{"formula": "C on Si's site near the interface of SiO2 on the polar faces of 4H-SiC", "case": "0.8 Å into the 4H-SiC from interface 1, the Si face, (0001), of 4H-SiC against SiO2, at a site bonded to 3 C + 1 O", "xc": "HSE06", "remark": "one site in one model; a metastable level; not converged with the cell's size; this method missed its lab check; includes rebonding", "vertical transition level for charge -1 to -2 above the VBM of 4H-SiC [eV]": 3.49, "energy gained by relaxing the defect in charge state -2 from the geometry of charge state -1 [eV]": 0.52, "vertical transition level for charge -2 to -1 above the VBM of 4H-SiC [eV]": 2.19, "energy gained by relaxing the defect in charge state -1 from the geometry of charge state -2 [eV]": 0.78, "ΔQ = (Σ mi ΔR_i²)^½ between charge states -1 and -2 [amu^½ Å]": 1.3}